First-principles data

monoclinic CaNpBr<sub>6</sub> (space group C2/m)
functional: r2SCAN+rVV10
theoretical least direct gap: 1.60 eV
theoretical band gap with spin-orbit coupling: 1.52 eV

orthorhombic LaTi<sub>2</sub>O<sub>5</sub> (space group Pmmn)
functional: r²SCAN
theoretical least direct gap: 0.07 eV

triclinic Cs<sub>3</sub>La(N<sub>3</sub>)<sub>6</sub> (space group P-1)
functional: r²SCAN
theoretical least direct gap: 4.07 eV

BiMnO(PO4) (space group P21/c)
functional: r2SCAN+U
theoretical least direct gap: 3.24 eV
theoretical band gap with spin-orbit coupling: 2.70 eV